When the process PbOF(g) + e⁻ → PbF(g) + O⁺(g) + 2e⁻ is calculated with r2SCAN-D4//ωB97X-D3(BJ) (remark: not checked against measurements), the 0 K thermochemical limit for the reaction is 16.58 eV. We ran PBE0-D3(BJ) on the gas-phase reaction InI3 + H2S → InI2(SH) + HI and found that its absolute value of the TS imaginary frequency is 67 cm-1, its interatomic distance between sulfur and hydrogen in the transition state, for the bond that breaks is 2.179 angstrom, its interatomic distance between indium and iodine in the transition state, for the bond that breaks is 3.155 angstrom, its r‡(I···H), forming is 1.681 angstrom and its r‡(In···S), forming is 2.441 angstrom. When rutile-phase TiO₂ containing 1 La and 1 Ta in place of Ti atoms per 8 formula units (lowest arrangement found, stress-free, space group P1, the ideal rutile cell's axes a ≤ b) is calculated with r2SCAN+rVV10 (remark: not checked against measurements; the rutile cell is partly reconstructed; undoped rutile TiO2 comes out much too soft; includes local shifts around the defects), the average a-axis polar displacement of titanium atoms is 0.090 angstrom, the mean polar off-centring of titanium along the b axis is 0.095 angstrom and the mean Ti polar displacement ⟨uc⟩ is 0.045 angstrom. We ran r2SCAN on r2SCAN+rVV10 geometries on a free-standing (101) film of 8 cation layers cut from polar orthorhombic (Pca21) Hf0.5Zr0.5O2 (polar axis c, Hf and Zr in alternate planes, bare) (remark: not checked against measurements; includes the effect of the field from its faces' net charge) and found that its slab energy in excess of the bulk crystal divided by the total area of both surfaces is 1.951 J/m^2 and its total energy relative to the bulk m-phase (P21/c) is 614.8 meV per cation. When P on S's site in zinc-blende ZnS (F-43m) (in its lowest form at each charge) is calculated with HSE06 hybrid DFT (remark: not checked against measurements), the trace of the relaxation volume tensor for q = +1, EF at the VBM is 18.5 Å³, the V_rel (q = +1, EF = CBM) is 28.6 Å³, the min. slope of formation energy vs. (001) biaxial tensile strain across orientational variants of the defect, q = +1, EF = VBM is -114 meV/%, the largest (most positive) strain derivative of the formation energy among defect orientations, (001) biaxial tension, charge state +1, Fermi level at the valence band maximum is 14 meV/%, the dE_f/dε for uniaxial stress ∥ [110] (ε > 0 in tension, q = +1, EF = E_VBM, min. over orientations) is -59 meV/% and the maximum strain derivative of the defect formation energy over orientations, uniaxial tension along [110], charge state +1, Fermi level at the VBM is 39 meV/%. We ran ωB97M-V/SMD//B3LYP-D4 on the third transition state in the aqueous cleavage of the Si-N bond of Si(NHSiH3)3-NH2 (a cluster model of silicon nitride) by HF with H3O⁺ (3 further explicit waters, etchant at 1 mol/L, its parts already together, associative path; at this point: Si-N breaks) and found that its Si(central)–N(leaving) Wiberg index is 0.10, its IAO charge on the central Si atom is 1.83 e and its intrinsic atomic orbital (IAO) charge of the departing nitrogen is -0.85 e. We ran HSE06 hybrid DFT on the (Oᵢ–Oᵢ) defect complex in baddeleyite (zirconium oxide) (charge +1, spin 1/2, about C1 symmetry, nucleus: Zr with 8 O at 2.05 to 2.83 Å, 2.83 Å from the atom with the most spin) (remark: the isotropic part is numerically unsure by about 3 MHz; the isotropic part lacks core polarization) and found that its smallest-magnitude principal value of the ⁹¹Zr hyperfine tensor is -1.85 MHz, its ⁹¹Zr hyperfine interaction tensor eigenvalue of second-largest magnitude is -2.76 MHz and its ⁹¹Zr principal hyperfine coupling constant of largest magnitude is -9.57 MHz. When the migration of CH₃C(O)CHC(CH₂)O from adsorbed Co(CH₃C(O)CHC(CH₂)O)(acac) onto the Co/Si-terminated CoSi(100) surface to leave adsorbed Co(acac) (acac: acetylacetonate) is calculated with optB88-vdW//rev-vdW-DF2 (remark: this method puts whole depositions too far uphill), the energy change of the surface reaction, each species adsorbed on its own is -0.71 eV. When the reaction Si2H6(g) → SiH3* + SiH3* (dissociative adsorption) at the two atoms of one dimer (bare Si and bare Si) on H-covered silicon (001) surface with 2×1 periodicity, apart from the reaction site, containing one C atom in the nearest like top-layer site not bonded to the reaction site (2.36 nm² cell) is calculated with r2SCAN+rVV10 (remark: not checked against measurements), the adsorption energy before reaction, E(adsorbed) − E(separated) is -0.43 eV and the overall reaction energy, from the separated reactants to the product is -2.64 eV. We ran HSE06 hybrid DFT on interstitial O in a stack of amorphous Ta2O5 between TiN(001) electrodes (1.9 Å from the electrode's outer plane at interface 2, 8.6×10¹³ per cm²) (remark: one site in one model) and found that its number of electrons donated to the metal gate by the defect, Bader partitioning is -0.76 and its Bader partial charge of O is -1.25 e. We ran harmonic transition-state theory on optB88-vdW//rev-vdW-DF2 on the reaction HCN* → CN* + H* on Si-terminated C54-TiSi2(111) (remark: the same calculation in rev-vdW-DF2 missed its lab check on barriers; the surface itself rearranges) and found that its log10 of the reverse rate coefficient in s⁻¹ per surface site at 300 °C, for unit coverages of the reacting species is 6.3. We ran LAK on r2SCAN geometries on a Zn atom (neighbours O at 1.89, 1.89 and 1.98 Å; nearest metal Zn at 2.65 Å; 4.63 Å from the defect) at an O vacancy holding one H (charge 0; as H on metal; the missing O was bonded to 1 In, 1 Ga and 2 Zn; nearest metals Zn at 1.9 Å, Ga at 2.0 Å, In at 2.1 Å, Zn at 2.3 Å and Zn at 3.4 Å) in a-InGaZnO (In:Ga:Zn = 1:1:2) (remark: a learned potential made the glass; it may ionize in a larger cell; this form is never the stable one in HSE06) and found that its site-projected s spin magnetisation (PAW sphere) is 0.016 electrons, its atomic p spin population (PAW sphere) is 0.028 electrons and its local d spin magnetization in the PAW sphere is 0.013 electrons. When the N₂ interstitial in amorphous Ga₂O₃ (at a site beside a void where it rests at charge 0 as an N2 molecule, with N bonded to no metal, and N bonded to no metal, Fermi level at the conduction band minimum, against N2 gas) is calculated with HISS (remark: a learned potential made the glass; not checked against measurements; without dispersion; one site in one model), the E^f (q = 0) is 1.84 eV. When one NO molecule in amorphous Si4O5N2 is calculated with PBE0-D3(BJ) on r2SCAN+rVV10 geometries (remark: not checked against measurements; a learned potential made the glass; the search can miss sites where the gas takes an electron or reacts), the energy barrier for permeation from the gas phase to the highest saddle point on the most favourable path through the glass, median across 5 simulation cells is 1.47 eV. When vacancy-compensated Y-doped Pca2₁ Hf₀.₅Zr₀.₅O₂, Y on 6.25% of cation sites and vacancies on 1.56% of O sites ((001) film at -2% biaxial strain, one quasi-random Hf15Zr15Y2O63 cell, uniform polarization reversal with the polar and spacer layers swapping roles) is calculated with r2SCAN+rVV10 (remark: not checked against measurements), the polarization reversal barrier is 52.8 meV per formula unit, the energy offset of the reversed-polarization state from the starting state, without dopant migration is 23.6 meV per formula unit and the spontaneous polarisation along c, taken as half the switched charge is 54.5 μC cm⁻². When an O atom (bonded to 1 In, 1 Ga and 1 Zn; 3.76 Å from the defect) at an O vacancy (charge +2; the missing O was bonded to 3 In and 1 Ga; nearest metals Ga at 2.1 Å, In at 2.4 Å, In at 2.4 Å, In at 2.6 Å and In at 3.1 Å) in low-density non-crystalline InGaZnO₄ (mass density 5.53 g/cm³) is calculated with HSE06 on r2SCAN geometries (remark: such values missed their lab check; a learned potential made the glass), the ¹⁷O quadrupolar coupling constant C_Q is 4.20 MHz. We ran ωB97X-D3(BJ) on gaseous Ge(CH2Ph)Cl3⁺ (doublet, cation of: (benzyl)trichlorogermane) and found that its minimum Hirshfeld atomic spin population ρs(Cl) is 0.01 and its maximum Hirshfeld Nα − Nβ on one Cl atom is 0.02. When MoCl₄(ads) → MoCl₃(ads) + Cl(ads) on Mo(110) at a Cl precoverage of 8.0 nm⁻² (1.12 nm² cell) is calculated with r2SCAN+rVV10//rev-vdW-DF2 (remark: the same calculation in rev-vdW-DF2 missed its lab check on clean surfaces' barriers; the barrier may be far too high, as the path may not begin at the reactant's lowest pose; any barrier to entering the layer is left out), the Ea,app (from the gas-phase reactant) is -0.17 eV. When one impact of a neutral 15 eV He atom on bare W(100) (incident along the normal, on a line that passes 0.93 Å from W at the top and 1.44 Å from W 1.5 Å below the top, slab at 0 K) is calculated with r2SCAN molecular dynamics (remark: one trajectory, not a mean), the maximum penetration depth of He below the topmost surface atom (negative if above it) is 0.45 angstrom, the projectile–W distance of closest approach is 1.21 angstrom and the energy of the most energetic W recoil in the target is 0.53 eV. We ran r2SCAN+rVV10 on the reaction O-H* + MoO2Cl2 → O-MoO2Cl* + HCl at a full inhibitor layer of (3-aminopropyl)triethoxysilane (bound by APTES + H* → SiC7H18NO2* + C2H6O; 1.4 per nm²) on amorphous SiO2 with 4.1 OH per nm² (1.45 nm² cell) (remark: not checked against measurements; one patch of a glass that a learned potential made; the separated products may be too high; the slab has a lower form) and found that its reaction energy between isolated reactants and isolated products is -0.09 eV. We ran HSE06-D3//r2SCAN+rVV10 on SiMe3(NHSiMe3) adsorbed on Si(100)-(2×1), with one H on each dimer atom (coverage 0.85 per nm², intact) (remark: not checked against measurements) and found that its adsorbate binding energy Eb (more negative = stronger binding) is -0.64 eV. We ran r2SCAN meta-GGA on self-trapped holes (a peroxide at charge +2) in amorphous In-Ga-Zn oxide (In:Ga:Zn = 4:1:1) (on atoms within a few Å of an O site at the top of the valence band, originally bonded to In at 2.05 Å, In at 2.11 Å, In at 2.15 Å) (remark: a learned potential made the glass; not checked against measurements, and a related check on crystals missed; a single hole may be bound too weakly; one site in one model) and found that its (+2/+1) CTL below the CBM is 1.24 eV, its (+1/0) CTL below the CBM is 1.14 eV, its (+2/+1) CTL above the VBM is 0.04 eV and its (+1/0) CTL above the VBM is 0.14 eV. When the aqueous conversion of [Ru(C2H4NO2)(H2O)4]⁺ (octahedral, singlet, ligand bound by 1 amine N and 1 carboxyl O) to [Ru(C2H4NO2)(H2O)5]⁺ (octahedral, singlet, ligand bound by 1 amine N) (balanced by liquid water; ligand, in any protonation state: glycinate) is calculated with LC-ωPBE-D3(BJ)/SMD//B3LYP-D4 with no outer waters (remark: not checked against measurements), the standard-state Gibbs free energy change (25 °C) is 39.8 kJ mol⁻¹. When an O vacancy (charge +1; the missing O was bonded to 2 Ga and 1 Zn; nearest metals Ga at 1.9 Å, Zn at 2.0 Å, Ga at 2.2 Å, Ga at 3.7 Å and Zn at 3.9 Å) in a-InGaZnO (In:Ga:Zn = 1:3:2) is calculated with r2SCAN meta-GGA (remark: not checked against measurements; a learned potential made the glass; this form is never the stable one in HSE06), the second-moment width √M2 of the full In, Ga and H ESR hyperfine envelope is 34.9 mT, the root-mean-square width of the entire electron spin resonance spectrum arising from indium, gallium and hydrogen hyperfine interactions (neglecting the nucleus that broadens it most) is 6.3 mT and the fractional spin participation ratio in a supercell of approximately 170 atoms is 0.056.